1. O vacancy in amorphous In–Ga–Zn–O with a cation ratio In:Ga:Zn of 2:1:1, mean across samples: DD-PBE0 + transition-state theory with r2SCAN prefactors (remark: a learned potential made the glass; not checked against measurements) log10 of the defect's diffusivity in cm²/s (charge +2, at 100 °C) -19.0, log10 of the defect's diffusivity in cm²/s (charge +2, at 200 °C) -15.3, log10 of the defect's diffusivity in cm²/s (charge +2, at 300 °C) -12.9, log10 of the defect's diffusivity in cm²/s (charge +2, at 400 °C) -11.2